Calculated properties

Q: What does r2SCAN give for substitutional nitrogen on the oxygen site with additional hydrogen in the vicinity of the amorphous Al2O3/bixbyite In2O3(001) interface (2.5 Å away from interface 1, within the bixbyite In2O3) (remark: one site in one model; one charge is only metastable; the passivant doesn't stay bonded at the defect; its depth differs with its charge; the same calculation in HSE06 missed its lab check)?
A: The transition level above valence band of bixbyite In2O3 (+2/+1) is -0.35 eV.